Simulation summary

| compound | symmetry | system | functional | remark | result |
|---|---|---|---|---|---|
| the gas-phase dissociative electron attachment e⁻ + MoCl(NH2) → MoCl⁻ + NH2 | - | - | B2GP-PLYP-D3(BJ)//ωB97X-D3(BJ) | not checked against measurements; a ground state's spin is unsure | reaction threshold energy from thermochemistry at 0 K 2.35 eV |
| N at the Σ3 (112)[11̄0] symmetric tilt grain boundary of bcc Mo | - | one solute atom per 0.73 nm² | r2SCAN | only its sign was checked against measurements | Rice-Wang embrittlement energy per solute atom, signed negative for embrittlers and positive for cohesion enhancers, solute at its lowest-energy site on either fracture surface -0.62 eV; ΔW_sep per unit area with the solute on its preferred fracture surface, at the most stable site -0.14 J/m² |
| Zr-substituted wurtzite AlN (cation-site fraction 6.25%) with compensating cation vacancies (cation-site fraction 2.08%) | - | (0001) film at +3% biaxial strain, one quasi-random Al44Zr3N48 cell, single domain | PBEsol | not checked against measurements | stiffness tensor element c11 302 GPa; stiffness tensor element c12 105 GPa; stiffness tensor element c13 111 GPa; stiffness tensor element c33 205 GPa; stiffness tensor element c44 117 GPa |
| gaseous Mo(C4H6)(CO)⁺ | - | doublet, cation of: (butadiene)(carbonyl)molybdenum | B2GP-PLYP-D3(BJ)//ωB97X-D3(BJ) | a ground state's spin is unsure | ΔE_elec (quartet − doublet) 0.25 eV |
| [Bi(C₃H₄N₂)(H₂O)₇]³⁺ complex in water | - | dodecahedral, singlet, ligand bound by 1 ring N, protonated at ring N; ligand, in any protonation state: pyrazole | B3LYP-D4/C-PCM with no outer waters | - | highest normal-mode frequency (harmonic) 3826 cm⁻¹ |
| Hf_Mo+V_Te defect complex in free-standing 2H-MoTe₂ single layer | - | - | r2SCAN+rVV10+SOC | such values missed their lab check | (-/2-) charge transition level above the VBM 1.03 eV; (-/2-) charge transition level below the CBM 0.00 eV; ε(-1/-2) − E_vac -3.91 eV |
| self-trapped holes (a peroxide at charge +2) in amorphous In-Zn oxide (In:Zn = 2:1) | - | on atoms within a few Å of an O site at the top of the valence band, originally bonded to Zn at 1.98 Å, Zn at 1.98 Å, In at 2.09 Å, In at 2.21 Å, Fermi level at the conduction band minimum, against the perfect film | HSE06 | a learned potential made the glass; not checked against measurements, and a related check on crystals missed; one site in one model | charged-state formation energy (q = +2) 2.41 eV |
| HCO on Si-terminated tetragonal WSi₂(112) | - | - | RPBE//rev-vdW-DF2 | the same calculation in rev-vdW-DF2 missed its lab check | formation energy relative to CH₄(g), H₂O(g) and H₂(g) 1.89 eV |
| short-circuited Ru(0001)/Pca2_1-Hf₀.₅Zr₀.₅O₂(111)/Ru(0001) heterostructure | - | 6 cation planes thick, ordered alloy, at +2% biaxial strain, hcp Ru strained to fit the film, abrupt single-domain model, polarization counted from cubic fluorite | r2SCAN+rVV10 | the same calculation in HSE06 missed its lab check | EC − EF at the interface that the polarisation points away from 1.85 eV; electron Schottky barrier height with polarization pointing toward the interface 2.03 eV; φBp at the interface where P points from the electrode into the film 2.67 eV; hole SBH at the interface on the head side of the polarization vector 2.48 eV |
| Si2ON2 | Cmc21 | interstitial Au, in the growth that favours it most, with chemical potentials relative to the elements of 0 eV for Au | r2SCAN with HSE06 band edges | a lower state may be missing; an unsure finite-size correction; not checked against measurements | defect formation energy of the +2 charge state for EF at the valence band edge 0.72 eV |
| CH₃CH₂CH₃ on the Al-terminated (110) surface of Al₃Ta | - | - | RPBE//rev-vdW-DF2 | the same calculation in rev-vdW-DF2 missed its lab check | adsorption energy, with more negative values meaning stronger binding 0.12 eV; reaction energy of formation from gaseous CH₄ and gaseous H₂ 1.72 eV |
| wurtzite-type Al₀.₇₅Sc₀.₂₅N with gallium substituted on 8.33% of the cation sites | - | (0001) film at +2% biaxial strain, one quasi-random Al32Sc12Ga4N48 cell | PBEsol | not checked against measurements | low-frequency dielectric constant for E ⊥ c, clamped cell 10.08; static dielectric tensor component ε33 at fixed strain 14.39 |